{"formula": "Rb2OsTaO6", "sg": "Fm-3m, No. 225", "xc": "r2SCAN meta-GGA", "density [g/cc]": 8.36, "energy of cohesion [eV/atom]": 5.55}
{"formula": "CaMgAgAu", "sg": "F-43m, No. 216", "xc": "r2SCAN meta-GGA", "ΔEf [eV/atom]": -0.47}